Calculated properties

We ran DFT-r2SCAN on Ca₃PbSe₄ (Pmmm) and found that its bulk modulus B is 52 GPa.

When Sr2MnMoO6 (P21/c) is calculated with r²SCAN+U, the bulk modulus B is 136 GPa.

We ran r²SCAN+U on Ba(VO)₂(AsO₄)₂ (P2₁/c) and found that its bulk modulus B is 59 GPa.

When HfSb (Cmcm) is calculated with DFT-r2SCAN, the bulk modulus B is 105 GPa.

We ran DFT-r2SCAN on ScFeGa3 (Pm-3m) and found that its bulk modulus B is 95 GPa.

When Ru₆₃Pt (Fmm2) is calculated with DFT-r2SCAN, the bulk modulus B is 339 GPa.

We ran r²SCAN+rVV10 on half-Heusler MgCuSb and found that its bulk modulus B is 78 GPa.

When SmTiO₃Cl (C2/m) is calculated with DFT-r2SCAN, the bulk modulus B is 96 GPa.